Relaxed structures from a DFT study of O on As's site at the As core of the 90° Shockley partial in BAs (F-43m)

They can include metastable forms and reference structures, such as a clean host or a free molecule. Learned potentials proposed many of the starting structures, and made any amorphous part.

The defect in the dipole's cell (As287B288O, charge +1), relaxed in r2SCAN:
576
Lattice="16.5858 -16.6472 0.0114 18.557 16.6472 -0.0169 0 0 13.5337" pbc="T T T"
As 17.32 -14.204 0.036
B 19.238 -13.496 0.03
As 13.274 -11.447 0.029
As 19.148 -11.422 0.019
B 15.229 -10.741 0.025
B 21.068 -10.703 0.008
As 9.281 -8.686 0.024
As 15.198 -8.656 0.016
B 11.252 -7.967 0.008
B 17.157 -7.966 0.011
As 17.18 -5.886 0.008
B 7.26 -5.173 0.015
B 13.262 -5.176 0.008
As 30.602 -3.187 0.03
As 7.191 -3.079 0.008
As 13.345 -3.085 0.006
As 19.236 -3.123 -0.001
B 3.213 -2.43 0.033
B 15.359 -2.414 0.004
As 32.266 -0.375 0.049
As 15.584 -0.336 0.017
B 0.978 0.354 0.05
B 17.572 0.351 -0.002
As 17.803 2.426 0.003
As 29.972 2.37 0.041
As 6.49 2.487 0.008
As 12.068 2.555 0.018
B 19.793 3.115 0.001
B 31.92 3.12 0.028
B 14.004 3.181 0.002
As 25.858 5.109 0.03
As 14.079 5.235 0.002
As 19.896 5.193 0.004
B 27.839 5.836 0.019
B 16.023 5.907 0.001
B 21.879 5.869 0.01
As 16.052 7.972 0.004
As 21.91 7.958 0.009
B 23.879 8.648 0.016
B 12.184 8.658 0.004
B 17.995 8.662 0.003
As 12.164 10.707 0.014
As 17.972 10.737 0.007
As 23.861 10.748 0.01
B 14.087 11.402 0.009
B 19.913 11.432 0.008
As 19.83 13.511 0.013
B 15.914 14.188 0.017
As 2.981 -0.338 0.074
B 30.266 0.293 0.066
B 6.743 0.392 0.083
B 25.84 2.981 0.055
B 11.608 0.569 0.291
B 9.953 0.563 0.991
As 9.327 2.54 1.524
As 10.306 -3.007 1.591
As 24.449 -0.438 1.625
B 7.365 5.972 1.637
As 14.398 -14.211 1.729
B 16.329 -13.5 1.726
As 16.231 -11.425 1.716
As 22.038 -11.394 1.691
B 12.258 -10.776 1.721
B 18.169 -10.73 1.709
As 12.238 -8.666 1.706
As 18.136 -8.654 1.701
As 23.932 -8.64 1.667
B 8.293 -7.968 1.716
B 14.211 -7.966 1.709
B 20.08 -7.959 1.694
B 25.875 -7.984 1.678
As 14.231 -5.87 1.705
As 20.103 -5.891 1.689
As 25.869 -5.947 1.676
As 8.292 -5.841 1.702
B 16.214 -5.191 1.7
B 22.055 -5.212 1.679
B 27.768 -5.209 1.693
B 10.281 -5.127 1.653
As 4.242 -3.104 1.725
As 16.302 -3.108 1.701
As 22.14 -3.144 1.675
As 27.727 -3.123 1.695
B 24.106 -2.502 1.671
B 29.643 -2.477 1.726
B 6.201 -2.367 1.734
B 12.388 -2.353 1.68
B 18.293 -2.425 1.689
As 29.276 -0.442 1.741
As 18.504 -0.35 1.682
B 20.513 0.338 1.652
B 33.216 0.35 1.714
B 14.7 0.366 1.719
As 14.906 2.445 1.695
As 20.759 2.409 1.684
As 3.637 2.456 1.715
B 28.894 3.005 1.731
B 16.868 3.127 1.694
B 22.796 3.065 1.688
B 5.52 3.195 1.689
B 11.181 3.306 1.678
As 28.838 5.13 1.714
As 16.969 5.202 1.692
As 22.868 5.159 1.697
As 11.204 5.312 1.684
B 24.868 5.823 1.722
B 13.141 5.944 1.688
B 18.932 5.891 1.694
As 24.882 7.947 1.708
As 13.153 7.987 1.691
As 18.968 7.97 1.695
B 15.087 8.666 1.693
B 20.928 8.66 1.698
As 15.063 10.725 1.697
As 20.91 10.747 1.7
B 16.989 11.425 1.697
B 22.866 11.453 1.702
As 16.905 13.496 1.7
B 18.823 14.202 1.701
As 18.604 16.295 1.71
As 12.734 -0.28 1.763
B 3.96 0.375 1.777
As 26.824 2.295 1.775
As 6.028 -0.268 1.87
B 26.452 0.282 2.093
As 9.849 -0.236 3.026
B 8.353 3.277 3.246
B 9.405 -2.3 3.292
As 21.418 -0.371 3.333
B 23.408 0.282 3.289
As 8.329 5.302 3.308
As 17.326 -14.201 3.417
B 19.241 -13.491 3.414
As 13.285 -11.439 3.411
As 19.148 -11.422 3.401
B 15.237 -10.737 3.406
B 21.071 -10.719 3.389
As 9.281 -8.681 3.408
As 15.204 -8.654 3.399
As 21.038 -8.66 3.384
B 11.25 -7.952 3.394
B 17.161 -7.965 3.393
B 22.971 -7.977 3.366
As 17.184 -5.886 3.388
As 22.977 -5.935 3.372
As 11.258 -5.832 3.373
B 24.919 -5.307 3.373
B 13.253 -5.158 3.397
B 19.147 -5.199 3.38
B 7.31 -5.113 3.403
As 24.938 -3.288 3.377
As 30.616 -3.176 3.398
As 13.313 -3.06 3.404
As 19.238 -3.124 3.374
As 7.298 -2.975 3.397
B 3.198 -2.434 3.409
B 15.344 -2.405 3.397
B 21.206 -2.444 3.362
As 32.294 -0.365 3.391
As 2.966 -0.34 3.424
As 15.565 -0.329 3.431
B 30.295 0.319 3.367
B 0.989 0.357 3.408
B 11.792 0.396 3.439
B 17.576 0.353 3.395
As 23.752 2.348 3.397
As 17.807 2.428 3.384
As 29.986 2.393 3.411
As 12.03 2.485 3.366
As 6.468 2.556 3.396
B 13.979 3.145 3.382
B 19.799 3.114 3.376
B 31.934 3.129 3.402
As 25.858 5.116 3.435
As 14.066 5.216 3.378
As 19.901 5.195 3.382
B 27.846 5.841 3.408
B 16.015 5.894 3.382
B 21.886 5.874 3.384
B 10.252 5.976 3.365
As 10.249 8.006 3.369
As 16.047 7.962 3.381
As 21.918 7.969 3.387
B 12.184 8.676 3.371
B 17.991 8.657 3.386
B 23.894 8.669 3.394
As 12.166 10.728 3.371
As 17.969 10.732 3.386
As 23.888 10.782 3.39
B 14.092 11.411 3.386
B 19.909 11.428 3.389
As 19.824 13.506 3.39
B 15.927 14.194 3.389
B 26.827 -2.568 3.491
B 25.848 2.983 3.473
B 6.92 0.56 3.695
As 26.549 -0.582 3.912
B 8.567 0.553 4.401
As 24.241 -0.562 4.939
As 9.191 2.522 4.924
As 10.293 -3.005 5.041
B 20.507 0.344 5.039
B 7.371 5.956 5.024
As 14.396 -14.214 5.113
B 16.328 -13.504 5.111
As 16.23 -11.428 5.101
As 22.035 -11.388 5.089
B 12.282 -10.745 5.102
B 18.167 -10.734 5.094
As 18.131 -8.66 5.086
As 12.252 -8.65 5.087
As 23.935 -8.65 5.055
B 8.29 -7.969 5.099
B 14.219 -7.957 5.089
B 20.072 -7.971 5.076
B 25.874 -7.984 5.073
As 25.875 -5.952 5.076
As 14.239 -5.868 5.083
As 20.087 -5.908 5.073
As 8.291 -5.846 5.092
B 27.81 -5.297 5.1
B 16.219 -5.191 5.079
B 22.031 -5.24 5.063
B 10.275 -5.126 5.07
As 27.805 -3.268 5.131
As 22.086 -3.189 5.061
As 4.222 -3.122 5.093
As 16.311 -3.111 5.077
B 24.023 -2.575 5.054
B 29.669 -2.496 5.097
B 6.161 -2.37 5.088
B 18.3 -2.424 5.067
B 12.34 -2.348 5.116
As 29.521 -0.397 5.094
As 18.517 -0.348 5.069
B 33.24 0.348 5.082
B 3.841 0.371 5.133
B 14.584 0.373 5.136
As 14.891 2.445 5.082
As 20.748 2.416 5.068
As 3.632 2.461 5.097
B 16.864 3.122 5.073
B 22.768 3.087 5.067
B 28.967 3.094 5.12
B 5.523 3.213 5.092
B 11.131 3.179 5.052
As 11.177 5.241 5.052
As 16.968 5.2 5.074
As 22.857 5.173 5.078
As 28.882 5.179 5.1
B 24.853 5.848 5.102
B 13.12 5.912 5.064
B 18.932 5.886 5.074
As 13.141 7.969 5.063
As 18.967 7.966 5.076
As 24.876 7.959 5.089
B 15.084 8.647 5.069
B 20.927 8.654 5.08
As 15.065 10.706 5.068
As 20.906 10.739 5.079
B 16.99 11.421 5.077
B 22.859 11.44 5.081
As 16.916 13.495 5.077
B 18.835 14.201 5.084
As 18.636 16.297 5.086
As 5.795 -0.287 5.177
As 12.504 -0.257 5.236
As 27.004 2.349 5.185
B 27.583 0.317 5.373
As 8.673 -0.267 6.407
B 22.976 -7.965 6.75
B 21.195 -2.447 6.749
B 9.139 -2.331 6.668
As 21.427 -0.375 6.716
B 23.459 0.302 6.682
As 23.754 2.369 6.74
B 8.348 3.254 6.657
As 8.32 5.282 6.711
B 10.251 5.945 6.742
As 10.251 7.976 6.745
As 17.324 -14.204 6.807
B 19.24 -13.496 6.8
As 13.283 -11.44 6.797
As 19.148 -11.422 6.787
B 15.235 -10.738 6.794
B 21.068 -10.705 6.776
As 9.281 -8.68 6.793
As 15.2 -8.653 6.784
As 21.038 -8.649 6.769
B 11.254 -7.964 6.776
B 17.158 -7.965 6.778
As 11.271 -5.854 6.754
As 17.178 -5.886 6.774
As 22.986 -5.917 6.755
B 24.932 -5.263 6.766
B 7.259 -5.173 6.783
B 13.263 -5.174 6.775
B 19.141 -5.202 6.766
As 24.966 -3.212 6.772
As 30.644 -3.222 6.768
As 7.19 -3.079 6.776
As 13.345 -3.084 6.772
As 19.226 -3.125 6.763
B 26.909 -2.588 6.841
B 3.216 -2.431 6.8
B 15.358 -2.413 6.768
As 32.361 -0.373 6.781
As 2.986 -0.338 6.846
As 15.585 -0.335 6.779
B 30.421 0.302 6.77
B 0.988 0.354 6.824
B 17.573 0.352 6.755
As 17.803 2.427 6.765
As 29.999 2.375 6.812
As 6.489 2.486 6.775
As 12.068 2.555 6.782
B 25.827 3.016 6.809
B 19.792 3.115 6.761
B 31.939 3.128 6.799
B 14.004 3.182 6.766
As 25.849 5.13 6.789
As 14.079 5.236 6.763
As 19.895 5.193 6.768
B 27.84 5.844 6.785
B 16.023 5.906 6.764
B 21.879 5.869 6.772
As 16.052 7.969 6.765
As 21.909 7.958 6.774
B 12.192 8.636 6.763
B 23.879 8.647 6.783
B 17.996 8.66 6.768
As 12.184 10.673 6.772
As 17.974 10.734 6.77
As 23.861 10.747 6.777
B 14.106 11.375 6.759
B 19.915 11.431 6.774
As 19.835 13.51 6.778
B 15.944 14.18 6.772
B 6.74 0.391 6.851
B 11.61 0.569 7.057
As 27.233 -0.596 7.171
B 9.954 0.562 7.757
As 9.327 2.539 8.291
As 23.929 -8.653 8.435
B 25.873 -8.01 8.446
As 25.871 -5.983 8.45
B 22.04 -5.222 8.447
B 10.28 -5.127 8.421
As 22.108 -3.154 8.444
As 10.306 -3.007 8.359
B 12.389 -2.353 8.447
As 29.481 -0.566 8.355
As 24.224 -0.412 8.414
As 18.486 -0.35 8.449
B 20.481 0.341 8.422
As 20.747 2.411 8.449
B 11.182 3.303 8.444
As 11.205 5.308 8.45
B 7.362 5.963 8.404
As 14.398 -14.217 8.503
B 16.328 -13.504 8.498
As 16.229 -11.429 8.485
As 22.036 -11.399 8.459
B 12.25 -10.787 8.487
B 18.167 -10.733 8.478
As 12.232 -8.673 8.474
As 18.132 -8.658 8.469
B 8.29 -7.969 8.486
B 14.207 -7.97 8.477
B 20.074 -7.964 8.462
As 14.228 -5.873 8.473
As 20.092 -5.898 8.457
As 8.291 -5.842 8.471
B 27.805 -5.337 8.49
B 16.209 -5.194 8.467
As 27.8 -3.317 8.517
As 4.24 -3.105 8.495
As 16.295 -3.11 8.467
B 29.701 -2.593 8.468
B 24.059 -2.498 8.452
B 6.2 -2.368 8.502
B 18.282 -2.426 8.455
As 12.736 -0.279 8.53
B 33.219 0.343 8.491
B 14.704 0.367 8.486
As 26.732 2.306 8.547
As 14.907 2.447 8.461
As 3.636 2.453 8.484
B 28.865 2.971 8.494
B 16.87 3.127 8.461
B 22.781 3.073 8.453
B 5.518 3.191 8.458
As 28.823 5.112 8.478
As 16.969 5.203 8.459
As 22.861 5.163 8.463
B 24.862 5.82 8.494
B 13.144 5.935 8.454
B 18.932 5.889 8.461
As 24.88 7.945 8.478
As 13.159 7.973 8.458
As 18.967 7.969 8.463
B 15.092 8.656 8.458
B 20.927 8.659 8.466
As 15.072 10.712 8.461
As 20.909 10.745 8.468
B 16.994 11.419 8.463
B 22.865 11.452 8.471
As 16.918 13.489 8.465
B 18.83 14.199 8.47
As 18.607 16.291 8.489
As 6.027 -0.269 8.64
B 26.176 0.279 8.636
B 3.957 0.373 8.55
As 9.85 -0.236 9.793
B 8.353 3.273 10.013
B 22.964 -7.987 10.132
As 22.966 -5.948 10.136
As 11.256 -5.838 10.14
B 24.906 -5.329 10.132
B 19.137 -5.204 10.148
As 24.919 -3.314 10.128
As 19.22 -3.129 10.142
B 21.179 -2.447 10.131
B 9.405 -2.3 10.059
As 21.357 -0.371 10.122
As 32.246 -0.387 10.15
B 23.307 0.297 10.086
As 12.031 2.484 10.134
B 19.799 3.113 10.149
As 14.066 5.214 10.149
As 8.329 5.297 10.075
B 10.252 5.965 10.133
As 10.25 7.99 10.14
As 17.321 -14.205 10.189
B 19.238 -13.495 10.183
As 13.268 -11.458 10.178
As 19.144 -11.427 10.169
B 15.225 -10.749 10.174
B 21.067 -10.725 10.157
As 9.276 -8.693 10.175
As 15.196 -8.663 10.166
As 21.032 -8.667 10.151
B 11.245 -7.96 10.161
B 17.154 -7.972 10.16
As 17.177 -5.892 10.155
B 13.25 -5.162 10.165
B 7.309 -5.114 10.171
As 30.642 -3.215 10.178
As 13.312 -3.062 10.172
As 7.298 -2.975 10.165
B 26.821 -2.627 10.187
B 3.195 -2.435 10.18
B 15.342 -2.406 10.166
As 2.959 -0.342 10.2
As 15.564 -0.33 10.202
B 30.191 0.289 10.157
B 0.975 0.353 10.188
B 11.794 0.396 10.206
B 17.575 0.353 10.171
As 17.806 2.428 10.154
As 23.714 2.352 10.171
As 29.941 2.363 10.178
As 6.468 2.553 10.163
B 13.981 3.144 10.151
B 31.906 3.106 10.168
As 25.844 5.096 10.215
As 19.9 5.194 10.152
B 27.831 5.822 10.177
B 16.015 5.894 10.152
B 21.885 5.873 10.156
As 16.046 7.963 10.154
As 21.917 7.968 10.157
B 12.195 8.636 10.152
B 17.99 8.656 10.155
B 23.893 8.665 10.165
As 12.186 10.667 10.166
As 17.968 10.731 10.158
As 23.888 10.78 10.159
B 14.101 11.38 10.158
B 19.907 11.426 10.159
As 19.821 13.505 10.162
B 15.935 14.178 10.154
B 25.809 2.959 10.27
As 26.527 -0.627 10.43
B 6.921 0.558 10.463
B 8.568 0.552 11.168
As 24.255 -0.57 11.65
As 9.192 2.521 11.692
As 23.933 -8.653 11.821
B 20.069 -7.973 11.843
B 25.871 -7.99 11.837
As 25.87 -5.961 11.836
As 20.084 -5.91 11.839
B 16.216 -5.195 11.848
B 22.026 -5.241 11.825
B 10.274 -5.128 11.836
As 22.076 -3.19 11.816
As 16.309 -3.114 11.848
As 10.294 -3.006 11.808
B 24.007 -2.579 11.797
B 18.298 -2.425 11.841
B 20.503 0.342 11.836
As 20.745 2.414 11.847
B 16.864 3.122 11.844
B 11.131 3.177 11.821
As 11.177 5.239 11.823
As 16.968 5.2 11.844
B 13.122 5.906 11.841
B 18.932 5.886 11.844
B 7.37 5.953 11.791
As 13.143 7.961 11.847
As 18.966 7.966 11.846
B 15.082 8.649 11.847
B 20.926 8.653 11.849
As 20.905 10.739 11.849
B 22.859 11.44 11.849
As 14.374 -14.221 11.881
B 16.315 -13.512 11.877
As 16.222 -11.435 11.867
As 22.034 -11.39 11.856
B 12.259 -10.773 11.868
B 18.162 -10.739 11.86
As 12.24 -8.667 11.853
As 18.127 -8.664 11.853
B 8.289 -7.973 11.866
B 14.211 -7.968 11.856
As 14.234 -5.875 11.85
As 8.291 -5.849 11.858
B 27.801 -5.303 11.859
As 27.794 -3.276 11.854
As 4.222 -3.122 11.861
B 29.667 -2.526 11.853
B 6.16 -2.37 11.855
B 12.34 -2.348 11.884
As 29.417 -0.462 11.899
As 5.795 -0.287 11.945
As 18.514 -0.349 11.854
B 33.163 0.339 11.869
B 3.842 0.37 11.9
B 14.584 0.372 11.907
As 14.891 2.444 11.852
As 3.632 2.46 11.864
B 28.904 3.024 11.892
B 22.764 3.086 11.851
B 5.523 3.212 11.859
As 28.85 5.133 11.865
As 22.856 5.171 11.853
B 24.854 5.839 11.879
As 24.876 7.953 11.861
As 15.061 10.71 11.854
B 16.986 11.422 11.85
As 16.904 13.497 11.857
B 18.825 14.2 11.857
As 18.596 16.291 11.861
As 12.504 -0.257 12.005
As 26.943 2.196 11.985
B 27.4 -0.052 12.172
O 26.877 -0.876 13.209
As 8.674 -0.267 13.173
B 9.14 -2.331 13.434
B 26.866 -2.312 13.424
B 8.349 3.256 13.425
As 21.04 -8.646 13.535
B 22.977 -7.958 13.514
As 11.271 -5.856 13.521
As 22.992 -5.907 13.515
B 19.145 -5.201 13.534
B 24.937 -5.245 13.517
As 24.979 -3.192 13.493
B 21.212 -2.447 13.518
As 21.483 -0.38 13.494
B 23.57 0.288 13.451
As 23.776 2.358 13.517
As 8.321 5.285 13.478
B 10.25 5.951 13.51
As 10.248 7.985 13.514
